DFT results

We ran DFT-HSE06 on Zr₄S₆SeTe in P3m1, #156 and found that its DOS near E_F (about ±0.4 eV) is 0.181 states/eV per atom.